the reaction PO* → O* + P* on Si-terminated PtSi(011) (axes b < a < c) was studied in harmonic transition-state theory on RPBE//rev-vdW-DF2, where its log10 of the forward rate constant in s⁻¹ at 200 °C equals 2.4, its log10 of the forward rate constant in s⁻¹ at 300 °C equals 4.3 and its log10 of the forward rate constant in s⁻¹ at 400 °C equals 5.6. MoOF4 adsorbed on a full inhibitor layer of acetic acid (bound by AcOH + OH* → C2H3O2* + H2O; 3.4 per nm²) on amorphous SiO2 surface bearing 4.1 OH groups per nm² (1.45 nm² cell) was studied in transition-state theory on HSE06-D3(BJ)//r2SCAN+rVV10 (remark: not checked against measurements; one patch of a glass that a learned potential made; the slab has a lower form; with estimated vibrations), where its Arrhenius activation energy Ea,des for desorption of the intact molecule, T = 400 °C equals 0.99 eV, its decadic logarithm of the molecular desorption rate constant in s⁻¹ at 250 °C equals 8.4, its decadic logarithm of the molecular desorption rate constant in s⁻¹ at 400 °C equals 10.5 and its decadic logarithm of the molecular desorption rate constant in s⁻¹ at 550 °C equals 11.8. Sn_Hf in monoclinic HfO2 (charge -2) was studied in r2SCAN, where its Sn displacement from the ideal lattice site equals 0.13 Å. a single O2 molecule in an interstitial position in amorphous InGaZnO4 cooled from the melt at 270 K/ps (Fermi level at the conduction band minimum, against O2 gas) was studied in r2SCAN (remark: a learned potential made the glass; not checked against measurements, and a related check on crystals missed; without dispersion), where its standard deviation of the formation energy across sites adjacent to voids in charge state 0 equals 0.32 eV, its standard deviation of the formation energy across sites adjacent to voids in charge state -1 equals 0.30 eV and its standard deviation of the formation energy across sites adjacent to voids in charge state -2 equals 0.33 eV. Mn on Zn's site in wurtzite ZnO (P63mc) (charge +1, spin 2, about Cs symmetry, nucleus: Zn with 4 O at 1.95 to 2.02 Å, 3.26 Å from the atom with the most spin, mean of 2 alike) was studied in r2SCAN on HSE06 geometries, where its zinc-67 nuclear quadrupole coupling constant (NQCC) equals 10.1 MHz and its site spin magnetisation (Voronoi-cell integration) equals 0.006 electrons. Within r2SCAN-D4//ωB97X-D3(BJ), the electron-attachment-induced cleavage of vapor-phase PbOF into neutral PbF and the atomic oxygen anion (remark: not checked against measurements) is found to have a thermochemical threshold at 0 K of 1.41 eV. Within optB88-vdW//rev-vdW-DF2, the reaction RhH(PF3)4(g) → Rh(s) + 4 PF3(g) + 1/2 H2(g) (remark: this method missed its lab check, putting depositions too far uphill) is found to have a ΔE_elec of reaction of 1.84 eV, a ΔG_rxn (200 °C, each gas at 1 bar) of -0.98 eV, a ΔG_rxn (300 °C, each gas at 1 bar) of -1.51 eV and a ΔG_rxn (400 °C, each gas at 1 bar) of -2.02 eV. Within r2SCAN+rVV10, a free-standing (110) film of 8 cation layers cut from tetragonal (P42/nmc) ZrO2 (indexed on a 3.6 × 3.6 × 5.2 Å cell, bare) (remark: not checked against measurements; it may have no barrier to the lower form; only metastable) is found to have a cation sublattice layer spacing L1–L2 (L1 at the surface, both faces averaged) of 2.615 Å, a cation sublattice layer spacing L2–L3 (L1 at the surface, both faces averaged) of 2.577 Å, a cation sublattice layer spacing L3–L4 (L1 at the surface, both faces averaged) of 2.558 Å and a cation sublattice layer spacing L4–L5 (L1 at the surface, both faces averaged) of 2.553 Å.